DFT results

formula & space group & case & functional & remark & result \\
\hline
the reaction CO* → C* + O* on Mo(110) precovered with 6.2 Br per nm² & - & 1.12 nm² cell & RPBE//rev-vdW-DF2 & the barrier may be too high, as the path starts above the reactants' lowest state & activation barrier from the adsorbed reactant 1.42 eV; reverse activation barrier from the separately adsorbed products 2.51 eV; energy of the transition state less that on the clean surface, both relative to the gas 0.49 eV \\
α-quartz SiO2(0001) with a geminal silanol density of 9.7 nm⁻² & - & surface O atom (bonded to Si, and to In of the adsorbate; accepting an H bond from O; level with the adsorbate-free surface's top heavy atom) beside the adsorbed product of the step O-H* + InMe3 → O-InMe2* + CH4, adsorbed at an areal density of 0.70/nm² & PBEsol ΔSCF on r²SCAN+rVV10 geometries & its lab check passed, but had no case like this; the product may have lower forms & core-level O 1s binding energy (from the vacuum level of the adsorbate-free surface, calibrated to one measured line) 536.38 eV; core-level O 1s binding-energy shift (relative to the substrate's own line) -1.60 eV \\
cubic boron monophosphide & - & argon interstitial defect (Ar_i), optimal growth conditions for doping, Ar at 0 eV on a chemical-potential scale where the pure element is 0 & r²SCAN with HSE06 band edges & a lower state may be missing; an unsure finite-size correction; not checked against measurements & formation energy with Fermi level at valence band top (charge +2) 11.79 eV \\
4H-SiC(0001), with one OH on each top Si atom & - & band of the torsion of OH bonded to Si (mixed with the motion of the slab's own bonds; 2 modes per cell) at the reacting site before the step O-H* + MoO2Cl2 → O-MoO2Cl* + HCl, 1.0 nm² cell & r²SCAN+rVV10 & an idealized termination; less sure, as it couples to atoms that were held & harmonic wavenumber (intensity-weighted mean) 613 cm-1 \\
diamond cubic elemental silicon & - & titanium interstitial defect (Ti_i), charge 0, spin 1, about C3v symmetry, nucleus: Si with 4 Si at 2.33 to 2.44 Å and 1 Ti at 2.43 Å, 2.43 Å from the atom with the most spin & r²SCAN on HSE06 geometries & the ground state is unsure & net spin on the atom (in its Voronoi cell) 0.027 electrons \\
Si-site Co at the commensurate tetragonal WSi2(110)/TiN(111) heterointerface, Ti-terminated on the TiN side & - & one impurity atom per 0.71 nm², near-coincidence match of 4:9 surface cells, in-plane rotation 0.2°, misfit accommodated by straining TiN 1.2% and 0.4% & DFT-r2SCAN & this method missed its lab check; an idealized interface, with no sites tried inside the TiN; may not be fully relaxed; the conductor would break within itself first & Rice-Wang change in the work of separation per solute atom (negative if embrittling) (solute on the WSi2 fracture surface) -0.72 eV; change in the work of separation per area (solute on the WSi2 fracture surface) -0.16 J/m² \\
amorphous In-Ga-Zn oxide (In:Ga:Zn = 1:4:1) & - & O atom (bonded to 1 In and 3 Ga at 1.85 to 2.24 Å), defect-free, quenched sample 8 & LAK on r²SCAN geometries & such values missed their lab check; a learned potential made the glass & quadrupole coupling C_Q of ¹⁷O 1.67 MHz \\
F/a-HfO2 at 6.7 F atoms nm⁻² & - & surface Hf atom (bonded to 6 O, and to F of the adsorbate; 3.7 Å below the adsorbate-free surface's top heavy atom) beside intact adsorbed SiF4, adsorbed at an areal density of 0.84/nm² & r²SCAN+rVV10 & one small patch, and a learned potential made the glass; the surface is metastable, as it has a lower form; a bond of the surface opens & shortest bond length Hf-O 2.01 Å; longest bond length Hf-O 2.30 Å; bond length Hf-F (to the adsorbate) 2.52 Å \\
Al(N(CH3)2)2(Me-amd) adsorbed on Al-terminated θ-CuAl2(001) & - & Me-amd: N,N'-dimethylacetamidinate & detailed balance with unit sticking on rev-vdW-DF2 & this method missed its lab check on binding energies & log10 of the desorption rate constant in s⁻¹ (300 °C) 1.7 \\
pristine Cu(110) & - & surface Cu atom (bonded to 7 Cu, and to Zn of the adsorbate; level with the adsorbate-free surface's top heavy atom; one of 4 alike) beside the adsorbed product of the step ZnEt2 → ZnEt* + Et*, adsorbed at an areal density of 0.93/nm² & r²SCAN+rVV10 & the product may have lower forms & shortest bond length Cu-Cu 2.44 Å; longest bond length Cu-Cu 2.56 Å; bond length Cu-Zn (to the adsorbate) 2.58 Å \\
amorphous In-Ga-Zn oxide (In:Ga:Zn = 1:3:2) & - & Zn atom (bonded to 4 O; 3.16 Å from the defect) at an O vacancy (charge 0; the missing O was bonded to 1 In and 2 Ga; nearest metals Ga at 1.6 Å, Ga at 1.8 Å, In at 2.5 Å, Ga at 3.0 Å and Zn at 3.2 Å) & DFT-r2SCAN & not checked against measurements; a learned potential made the glass; with the core hole its sign may differ & initial-state Zn 1s binding-energy shift (relative to its element's mean in the defect-free film) 0.03 eV; initial-state Zn 1s binding-energy shift (relative to the same atom without the defect) 0.13 eV \\
Zr(N(CH3)2)4 + Si2H6 → Zr(N(CH3)2)3(SiH3) + SiH3N(CH3)2 (silylation, gas phase) & - & - & PW6B95-D3(BJ)//ωB97X-D3(BJ) & not checked against measurements; the saddle lies below the separated products & activation enthalpy at 298 K (from separated reactants, singlet path) 22.9 kJ/mol \\
bare (110)-oriented RuAl surface & - & ordered monolayer of C6H6O (R-OH → RO* + ½ H2, R = phenyl), 2-molecule cell, 3.19 molecules/nm² & rev-vdW-DF2 & this kind of calculation missed its lab check; r2SCAN+rVV10's magnetism here may be an artefact; such tilts were far too large; a ring has leant over, and binds through its carbons & mean tilt of the tails from the surface normal 47 degrees \\
carbon-doped oxide (SiCOH) with one CH3 for every three Si (amorphous Si30C10O55H30 model) & - & reaction Si-O + HBr → Si-Br + H-O of one molecule with one Si-O bond, for one reaction site picked to give a low-energy product, where O joining 2 Si at 151° is displaced from Si bonded to 3 O and 1 C, breaking a 1.63 Å bond & rev-vdW-DF2 on r²SCAN+rVV10 geometries & not checked against measurements; the glass is a bond-switching model & energy of the molecule beside the bond before it reacts (relative to the free gas and the empty glass) 0.11 eV \\
TS of the protolysis Ti(CH3)Cl3(g) + HI(g) → Ti(CH3)Cl2I(g) + HCl(g) & - & on the singlet surface & ωB97X-D3(BJ) & - & magnitude of the imaginary frequency 542 cm-1; total Hirshfeld charge on the first reactant's atoms -0.11 e \\
zinc-blende GaAs & F-43m & Zn on Ga's site next to a vacancy of As, net spin 1 μB at charge -1 and 0 μB at charge -2 & DFT-HSE06 & one charge is never the lowest (negative U); one vibration describes it poorly; such values missed their lab check & Huang Rhys factor (charge -1, from the geometry of charge -2) 45; effective phonon energy (charge -1, along the -1/-2 configuration coordinate) 9 meV; Huang Rhys factor (charge -2, from the geometry of charge -1) 36; effective phonon energy (charge -2, along the -1/-2 configuration coordinate) 13 meV; emission width at 0 K (hole capture at charge -2) 0.12 eV \\